DFT results

At the rev-vdW-DF2 level, Ni₁₁Ge₂Se₄ (space group P4mm) shows a cell length a of 3.602 Å, a cell parameter along the c axis of 18.15 Å, a ρ_calc of 7.803 g/cm3, an average nearest-neighbor distance ⟨d_NN⟩ of 2.387 Å, a minimum first-shell distance around Ni of 2.289 Å and a first-shell Ni bond distance (max.) of 2.635 Å.